Simulation summary

formula & space group & system & functional & remark & result \\
\hline
Rh & Fm-3m & Zr on Rh's site next to a vacancy of Rh, in the lowest form on its migration path & GGA-PBEsol & this method missed its lab check & minimum principal component of the elastic dipole tensor (positive = expansive) -1.6 eV; median of the three elastic dipole tensor eigenvalues (positive when the crystal tends to expand) 2.8 eV; largest eigenvalue of the defect force-dipole tensor (positive when the defect expands the lattice) 4.2 eV \\
β-gallium(III) oxide & - & Sb_i, in the lowest form on its migration path & GGA-PBEsol & a rival form or path lies close; not checked against measurements & lowest principal value of the defect elastic dipole, q = +3, Fermi energy at the valence-band maximum (expansion positive) 14.4 eV; intermediate principal double-force moment of the defect (elastic dipole, positive = expansive), charge +3, Fermi level at the top of the valence band 17.8 eV; elastic dipole tensor, max. principal value (q = +3, EF at VBM, > 0 for expansion) 35.4 eV \\
alpha-calcium fluoride & - & Cl_F–V_F, in the lowest form on its migration path & HSE & not checked against measurements & lowest principal value of the defect elastic dipole, q = +1, Fermi energy at the valence-band maximum (expansion positive) 6.0 eV; intermediate principal double-force moment of the defect (elastic dipole, positive = expansive), charge +1, Fermi level at the top of the valence band 6.4 eV; elastic dipole tensor, max. principal value (q = +1, EF at VBM, > 0 for expansion) 13.2 eV \\
hexagonal germania & - & B_Ge, in its lowest form at each charge & r²SCAN & the supercell may bias an open shell's anisotropy; not checked against measurements & lowest principal value of the force dipole tensor at defect charge q = 0 (positive when it dilates the crystal) -5.8 eV; second-largest principal component of the elastic dipole tensor for charge state 0 (positive if the defect expands the lattice) -3.2 eV; largest principal value of the elastic dipole tensor in charge state 0 (positive for lattice expansion) 1.0 eV \\
InGaZnO4 (IGZO) & P2/m & N_O, with its cations ordered, in its lowest form at each charge & r²SCAN & the supercell may bias an open shell's anisotropy; not checked against measurements & lowest principal value of the force dipole tensor at defect charge q = 0 (positive when it dilates the crystal) 1.2 eV; second-largest principal component of the elastic dipole tensor for charge state 0 (positive if the defect expands the lattice) 1.8 eV; largest principal value of the elastic dipole tensor in charge state 0 (positive for lattice expansion) 2.8 eV \\
monoclinic hafnia & P2_1/c & Hf_i, in its lowest form at each charge & DD-r2SCAN & a doubtful state; not checked against measurements & lowest principal value of the defect elastic dipole, q = +4, Fermi energy at the valence-band maximum (expansion positive) 14.8 eV; intermediate principal double-force moment of the defect (elastic dipole, positive = expansive), charge +4, Fermi level at the top of the valence band 29.2 eV; elastic dipole tensor, max. principal value (q = +4, EF at VBM, > 0 for expansion) 34.6 eV \\
diamond cubic Si & Fd-3m & S on Si's site next to interstitial F, in its lowest form at each charge & r²SCAN & - & lowest principal value of the force dipole tensor at defect charge q = 0 (positive when it dilates the crystal) -0.7 eV; second-largest principal component of the elastic dipole tensor for charge state 0 (positive if the defect expands the lattice) 0.9 eV; largest principal value of the elastic dipole tensor in charge state 0 (positive for lattice expansion) 17.2 eV \\
ordered Hf0.5Zr0.5O2 & Pc & N_O–V_O, an ordered alloy, in its lowest form at each charge & HSE & not checked against measurements & lowest principal value of the defect elastic dipole, q = +1, Fermi energy at the valence-band maximum (expansion positive) -5.0 eV; intermediate principal double-force moment of the defect (elastic dipole, positive = expansive), charge +1, Fermi level at the top of the valence band 3.4 eV; elastic dipole tensor, max. principal value (q = +1, EF at VBM, > 0 for expansion) 6.9 eV \\